Simulation summary

Calculations on a Cl atom (bonded to Hf, and to Zr of the surface; one of 2 alike) of intact adsorbed HfCl4 on clean m-ZrO2(-111) (adsorbate coverage of 0.75 per nm²) with PBEsol ΔSCF on r2SCAN+rVV10 geometries (remark: not checked against measurements; partly dissociated, with a bond stretched by over 18%) yield a ΔE_B(Cl 2p3/2) relative to Hf-bonded Cl in HfCl4 gas of -2.55 eV.
Calculations on a Cl atom (bonded to 3 Ir of the surface) of reacted SiMe3Cl (split into C3H9Si (on Ir) and Cl (on Ir)) on clean (111) surface of iridium (adsorbate coverage of 0.98 per nm²) with RPBE ΔSCF on r2SCAN+rVV10 geometries (remark: not checked against measurements; other products may be lower) yield a core-level Cl 2p3/2 binding-energy shift (relative to Cl bonded to Si in gaseous SiMe3Cl, after adding the adsorbate-free surface's work function) of -1.05 eV.
With HSE06 ΔSCF on r2SCAN+rVV10 geometries, we obtain for a Cl atom (in ClMoO2; bonded to Mo) of the adsorbed product of the step MoO2Cl2 → MoO2Cl* + Cl* on bare Si(100) in the p(2×2) buckled-dimer reconstruction (adsorbate coverage of 0.85 per nm²) (remark: not checked against measurements; the product may have lower forms; less sure, as electrons probably drifted into a level that the hole pulls down) a ΔE_B(Cl 2p3/2) relative to Mo-bonded Cl in MoO2Cl2 gas of -2.63 eV.
Calculations on a Cl atom (in Cl3Hf; bonded to Hf; Cl-Hf 2.30 Å) of reacted HfCl4 (split into Cl3Hf (on Al and O) and Cl (on Al)) on bare amorphous Al2O3 (coverage 0.90 per nm²) with PBEsol ΔSCF on r2SCAN+rVV10 geometries (remark: not checked against measurements; one small patch, and a learned potential made the glass; other products may be lower) yield a ΔE_B(Cl 2p3/2) relative to Hf-bonded Cl in HfCl4 gas of -0.73 eV.
With RPBE ΔSCF on r2SCAN+rVV10 geometries, we obtain for a Cl atom (in Al2Cl5; bonded to Al; one of 2 alike) of reacted Al2Cl6 (split into Al2Cl5 (on Cu) and Cl (on Cu)) on clean (111) surface of copper (adsorbate coverage of 1.14 per nm²) (remark: not checked against measurements; other products may be lower) a ΔBE(Cl 2p3/2) vs. Cl bonded to Al in Al2Cl6(g) (adsorbate-free surface work function Φ added) of -2.93 eV.
With PBEsol ΔSCF on r2SCAN+rVV10 geometries, we obtain for a Cl atom (bonded to Hf; accepting an H bond from O; one of 4 alike) of intact adsorbed HfCl4 on (101)-oriented α-cristobalite SiO2 with surface concentrations of 2.4 × 10¹⁴ OSi(CH3)3/cm² and 2.4 × 10¹⁴ OH/cm² (adsorbate coverage of 0.61 per nm²) (remark: not checked against measurements; one of several forms of this termination) a ΔE_B(Cl 2p3/2) relative to Hf-bonded Cl in HfCl4 gas of -2.05 eV.
With PBEsol ΔSCF on r2SCAN+rVV10 geometries, we obtain for a Cl atom (bonded to 3 Hf of the surface) of the adsorbed product of the step HfCl3* → HfCl2* + Cl* (earlier: HfCl4 dissociates at its bond to Cl) on clean m-HfO2(-111) (adsorbate coverage of 0.76 per nm²) (remark: not checked against measurements; the product may have lower forms) a ΔE_B(Cl 2p3/2) relative to Hf-bonded Cl in HfCl4 gas of -2.29 eV.
Calculations on a Cl atom (bonded to 3 Ru of the surface) of reacted SOCl2 (split into OS (on Ru) and 2 × Cl (on Ru)) on (2×2)-O_hcp/Ru(0001) at θ_O = 0.25 (adsorbate coverage of 0.99 per nm²) with PBEsol ΔSCF on r2SCAN+rVV10 geometries (remark: not checked against measurements; other products may be lower) yield a ΔBE(Cl 2p3/2) vs. Cl bonded to S in SOCl2(g) (adsorbate-free surface work function Φ added) of -2.55 eV.
Calculations on a Cl atom (bonded to Si; accepting 2 H bonds from N; one of 2 alike) of intact adsorbed SiCl4 on a-Si3N4 surface at coverages of 4.3 nm⁻² for NH2 and 4.3 nm⁻² for NH (adsorbate coverage of 0.86 per nm²) with r2SCAN ΔSCF on r2SCAN+rVV10 geometries (remark: not checked against measurements; one small patch, and a learned potential made the glass; the surface is metastable, as it has a lower form; a bond of the surface opens) yield a ΔE_B(Cl 2p3/2) relative to Si-bonded Cl in SiCl4 gas of -4.74 eV, an initial-state contribution to the Cl 2p3/2 core-level shift relative to Cl bonded to Si in gas-phase SiCl4 of -3.20 eV and a final-state relaxation contribution to the Cl 2p3/2 chemical shift from chlorine bonded to silicon in the free SiCl4 molecule of -1.54 eV.
Calculations on a Cl atom (bonded to 3 Mo of the surface) of reacted ClF3 (split into Cl (on Mo) and 3 × F (on Mo)) on clean (110) surface of molybdenum (adsorbate coverage of 0.89 per nm²) with RPBE ΔSCF on r2SCAN+rVV10 geometries (remark: not checked against measurements; other products may be lower) yield a shift in Cl 2p3/2 core ionisation energy (binding energy plus adsorbate-free surface work function) relative to chlorine attached to 3 F in ClF3 gas of -8.61 eV.
Calculations on a Cl atom (bonded to Al and 2 Ru of the surface) of reacted TaCl5 (split into Cl4Ta (on Al and Ru) and Cl (on Al and Ru)) on pristine RuAl(110) (adsorbate coverage of 1.00 per nm²) with r2SCAN ΔSCF on r2SCAN+rVV10 geometries (remark: not checked against measurements; other products may be lower) yield a shift in chlorine 2p3/2 binding energy, referred to the vacuum level by adding the adsorbate-free surface's work function, from the average for nonequivalent Ta-bonded Cl atoms in TaCl5 vapor of -2.33 eV, an initial-state part of the Cl 2p3/2 shift (relative to Cl bonded to Ta in gaseous TaCl5, the mean over its unlike such atoms, after adding the adsorbate-free surface's work function) of 0.33 eV and a final-state (screening) part of the Cl 2p3/2 shift (relative to Cl bonded to Ta in gaseous TaCl5, the mean over its unlike such atoms, after adding the adsorbate-free surface's work function) of -2.66 eV.
Calculations on a Cl atom (bonded to Si and Co of the surface) of reacted SiH3Cl (split into SiH3 (on Co and Si) and Cl (on Co and Si)) on clean Si-Co-Si trilayer-terminated CoSi2(111) (adsorbate coverage of 0.91 per nm²) with r2SCAN ΔSCF on r2SCAN+rVV10 geometries (remark: not checked against measurements; other products may be lower) yield a ΔBE(Cl 2p3/2) vs. Cl bonded to Si in SiH3Cl(g) (adsorbate-free surface work function Φ added) of -2.17 eV, a ΔBE_initial(Cl 2p3/2) vs. Cl bonded to Si in SiH3Cl(g), with Φ of the adsorbate-free surface added of 1.22 eV and a core-hole screening part of the Cl 2p3/2 CLS relative to Cl bonded to Si in an isolated SiH3Cl molecule, with the pre-adsorption surface work function added to the binding energy of -3.39 eV.
Calculations on a Cl atom (in AlCl2; bonded to Al; accepting 3 H bonds from N; one of 2 alike) of the adsorbed product of the step N-H* + AlCl3 → N-AlCl2* + HCl on AlN(10-10) surface with every topmost Al capped by one NH2 and every topmost N by one H (adsorbate coverage of 1.08 per nm²) with r2SCAN ΔSCF on r2SCAN+rVV10 geometries (remark: not checked against measurements; the product may have lower forms) yield a ΔE_B(Cl 2p3/2) relative to Al-bonded Cl in AlCl3 gas of -2.90 eV, an initial-state contribution to the Cl 2p3/2 core-level shift relative to Cl bonded to Al in gas-phase AlCl3 of -1.56 eV and a final-state relaxation contribution to the Cl 2p3/2 chemical shift from chlorine bonded to aluminum in the free AlCl3 molecule of -1.34 eV.
Calculations on a Cl atom (in ClSi; bonded to Si) of reacted SiH3Cl (split into ClSi (on Rh) and 3 × H (on Rh)) on bare Rh(111) (coverage 1.01 per nm²) with RPBE ΔSCF on r2SCAN+rVV10 geometries (remark: not checked against measurements; other products may be lower) yield a ΔBE(Cl 2p3/2) vs. Cl bonded to Si in SiH3Cl(g) (adsorbate-free surface work function Φ added) of -2.08 eV.
With PBEsol ΔSCF on r2SCAN+rVV10 geometries, we obtain for a Cl atom (bonded to 3 Co of the surface) of reacted MoCl5 (split into Cl4Mo (on Co) and Cl (on Co)) on clean (0001) surface of cobalt (adsorbate coverage of 1.19 per nm²) (remark: not checked against measurements; other products may be lower) a ΔBE(Cl 2p3/2) vs. Cl bonded to H in HCl(g) (adsorbate-free surface work function Φ added) of -3.69 eV.